Compound	Case	Functional	Remark	C 1s binding energy (referenced to the vacuum level of the adsorbate-free surface, calibrated to one measured line) [eV]
α-cristobalite SiO2(101) with 4.9 single silanols per nm²	C atom (in C9H23HfN2O; bonded to 3 H and N; 3.9 Å above the adsorbate-free surface's top heavy atom) of the adsorbed product of the step O-Hf(NEtMe)3* + iPrOH → O-Hf(NEtMe)2(OiPr)* + HNEtMe (earlier: Hf(NEtMe)4 binds at O-H and loses NEtMe as HNEtMe), coverage 0.61 per nm²	HSE06 ΔSCF on r2SCAN+rVV10 geometries	its lab check passed, but had no case like this; the product may have lower forms	290.63